formula & space group & theory & cell volume per atom [Å³ per atom] \\
\hline
BaGaSnH & P3m1, trigonal & r²SCAN & 24.3 \\
cubic Laves phase LaAl2 & Fd-3m & r²SCAN & 22.4 \\
Pb$_{2}$IBr$_{5}$ & Pc, monoclinic & r2SCAN+rVV10 & 33.1 \\
ScZrAl$_{6}$ & Fm$\bar{3}$m, cubic & r²SCAN & 17.0 \\